DFT results

1. HfY2MgO6 [R-3, no. 148]: DD-RSH-CAM computed band gap 7.28 eV
2. Al7Ag [P2/m, no. 10]: r2SCAN meta-GGA cell volume per atom 16.1 A^3/atom
3. Al3Ga4PAs6 [R3m, no. 160], [0001] axis strained uniaxially by +3%: HSE06 hybrid DFT (remark: without LO-TO splitting) ω_max(Γ) 404 1/cm
4. RbGeAs [P3m1, no. 156]: r2SCAN meta-GGA ρ_calc 4.429 g cm⁻³, average nearest-neighbour interatomic distance 2.856 angstrom, a 3.950 angstrom, lattice constant c 6.466 angstrom, mean distance between the rubidium site and the 6 closest atoms 3.493 angstrom
5. ordered Mg0.25Cd0.5Hg0.25Se [I-42m, no. 121]: r2SCAN meta-GGA E_f -0.81 eV atom⁻¹
6. ordered Ta0.5Nb0.5W2 [Cmm2, no. 35]: MACE-MPA-0 (machine-learned potential) cell volume per atom 16.8 A^3/atom
7. Cd2Sb2O7 [C2/m, no. 12]: DFT-LDA (remark: doubtful: it relaxed to a cell whose proportions differ from the given one's by over 8%) computed band gap 0.50 eV
8. Ga2In2NP2As [Pmm2, no. 25]: optB88-vdW (remark: doubtful: it includes the strain energy of another functional's geometry) E_f -0.16 eV atom⁻¹
9. ordered BaSr3.5Ca0.5Mg [I4mm, no. 107]: MACE-MPA-0 (machine-learned potential) cell volume per atom 49.0 A^3/atom
10. RhAu7 [Fm-3m, no. 225]: PET-OMat-S (machine-learned potential) E_f 0.05 eV atom⁻¹
11. LiTlCl2 [Cmcm], +1.5% biaxial strain in the (010) plane: mBJ computed direct gap E_g,dir 4.786 eV
12. CrCdF6 [R-3, no. 148]: HSE06 hybrid DFT magnetic moment 0.25 μ_B/atom
13. GaCdSbS [R3m, no. 160]: r2SCAN meta-GGA CBM effective mass 0.09 m_e
14. Sn3TiS3Se5 [P3m1, no. 156], [1-100] axis strained uniaxially by +1.6%: HISS (remark: doubtful: the cells may differ in a second way, such as a distortion that only some of them made, so their differences needn't come from the stated change) computed band gap 1.21 eV
15. RuWTi2 [Fm-3m, no. 225]: PET-OMat-S (machine-learned potential) bulk modulus K 190 GPa
16. Ga2AlW6C3 [Cm, no. 8]: optB86b-vdW (remark: doubtful: it includes the strain energy of another functional's geometry) E_f 0.04 eV atom⁻¹